Simulation summary

| Formula | Case | Theory | Remark | Result |
|---|---|---|---|---|
| ligand redistribution SnH3Cl(g) + BH3(g) → SnH4(g) + BH2Cl(g) | - | transition-state theory with Eckart tunneling on CCSD(T)//ωB97X-D3(BJ) | not checked against measurements; overstated, as the saddle lies below the reactants; its basis overbinds saddles with such heavy atoms, so the barrier is probably too low | log10 of the high-pressure-limit rate constant (cm³ molecule⁻¹ s⁻¹) at 100 °C -14.5; log10 of the high-pressure-limit rate constant (cm³ molecule⁻¹ s⁻¹) at 200 °C -14.1; log10 of the high-pressure-limit rate constant (cm³ molecule⁻¹ s⁻¹) at 300 °C -13.9; log10 of the high-pressure-limit rate constant (cm³ molecule⁻¹ s⁻¹) at 400 °C -13.7 |
| indium zinc oxide (amorphous, 2 In per 1 Zn) | O atom (of a hydroxyl; neighbours Zn at 2.06 Å (which has 4 O), In at 2.19 Å (6 O); H at 0.995 Å; 1.0 Å from the defect) at interstitial H (charge -1; as a hydroxyl; nearest metals Zn at 2.4 Å, In at 2.8 Å, In at 2.9 Å, In at 3.0 Å and In at 3.1 Å) | HSE06 ΔSCF on r2SCAN geometries | a learned potential made the glass; metals trap two of the electrons, and in HSE06 such forms are almost never as stable as charge +1; without the cell's charged background, about 0.2 eV higher per unit of positive charge | XPS chemical shift ΔEb of the O 1s level relative to its mean in the defect-free film 1.12 eV |